Calculated properties

| Compound | Space group | Case | Theory | Remark | Result |
|---|---|---|---|---|---|
| Ba2NdFe3O9 | P-3c1 | - | r2SCAN+U | 4f moments left out | magnetization M 0.00 μB per atom |
| ordered K0.5Li0.5Sn | I41/acd | - | LDA | - | formation energy -0.26 eV per atom |
| AgGe(NH3)I3 | Cc | carriers: holes | HSE06 with spin-orbit coupling where it matters, at 300 K | - | hole density-of-states effective mass (HSE06) 0.47 m_0 |
| BaGeSiO5 | P21/m | - | HSE06 | - | atomic volume 16.0 Å³ per atom |